Calculated properties

- triclinic Zr$_{3}$Se$_{2}$S$_{4}$ in P-1, #2, ultrathin sheet, 1 layer: PET-MAD-S 1.6+D3(BJ) (machine-learned potential) cleavage energy E$_{cl}$ 0.34 J m-2